First-principles data

Q: What does GGA-PBEsol give for Ni$_2$AgSn intermetallic (space group Fm$\bar{3}$m) (fixed Ni$_2$MnSn cell)?
A: The net magnetization is 0.00 μB/atom.